DFT results

Al2Ge4Sr3 (space group C2/m, No. 12)
functional: GGA-PBEsol
mean atomic volume: 23.9 Å³ per atom